Simulation summary

At the LAK on r2SCAN geometries level, an O atom (bonded to 4 In at 2.10 to 2.21 Å) in amorphous In-Ga oxide (In:Ga = 3:1) (defect-free, quenched sample 2) (remark: such values missed their lab check; a learned potential made the glass) shows a quadrupole coupling C_Q of ¹⁷O of 1.38 MHz. According to CCSD(T)//ωB97X-D3(BJ), the gas-phase ion-pair process e⁻ + MgI(OH) → MgI⁺ + OH⁻ + e⁻ (remark: not checked against measurements) has a thermochemical threshold energy at 0 K of 10.33 eV.